{"formula": "ZnInGaO4", "sg": "R3m", "case": "interstitial F, ordered model, charge -1, no free-carrier scattering, 1e20 defects/cm³", "xc": "HSE06 (partly with r²SCAN force constants) + T-matrix and Boltzmann transport", "remark": "the same calculation in r2SCAN missed its lab check on dopants that give free carriers; the defect's scattering is probably a little low; the real, disordered material conducts heat much less well", "⟨τ_ph-def⁻¹⟩ at 1 THz (IFC perturbation only) [ns⁻¹]": 0.42, "⟨τ_ph-def⁻¹⟩ at 1.5 THz (IFC perturbation only) [ns⁻¹]": 2.3, "⟨τ_ph-def⁻¹⟩ at 2 THz (IFC perturbation only) [ns⁻¹]": 9.3}